First-principles data

Q: What does AFQMC on cohesion (against r2SCAN) give for alpha-GaCuO2?
A: The cohesive energy correction ΔE_coh from AFQMC is -0.01 eV per atom.

Task: estimate the AFQMC on cohesion (against r2SCAN+rVV10) result for TeSeO4 (P2_1).
Answer: cohesive energy correction ΔE_coh from AFQMC -0.17 eV per atom